DFT results

Q: What does HSE06 give for a (100) slab of CsCu2Cl2I (P2_1/m) (21.2 Å film)?
A: The electron affinity χ is 1.94 eV.

Task: estimate the r2SCAN result for Sc2Se3 (P2_1/m).
Answer: cell volume per atom 24.8 A^3/atom